Formula; System; Method; Remark; Initial mean ICOHP of intact Ag–Ag backbonds, surface Ag later bonded to 1 added Cl [eV]; Final-state average ICOHP of the unbroken back bonds to Ag of surface Ag atoms having 1 added Cl neighbors [eV]
bare Ag(111) following chlorine adsorption, 1.2 × 10¹⁴ cm⁻² Cl added; 0.86 nm² surface cell; r2SCAN+rVV10; from a provisional projection; -0.62; -0.58